Calculations on a single Cu adatom at a B step (with a triangular microfacet), with Ag in every second site of its edge, of Cu(111) with transition-state theory on RPBE with r2SCAN+rVV10's prefactor (remark: the same calculation in r2SCAN+rVV10 missed its lab check on barriers; the adatom is metastable, as it's lower once it enters or rearranges the surface; the added element's arrangement is assumed; the prefactor is assumed, and may be tenfold off; only a scale, as the barrier is under 3 kT) yield a Γex per path for step descent at 250 °C of 1.3e+11 s⁻¹ and a Γex per path for step descent at 400 °C of 2.4e+11 s⁻¹.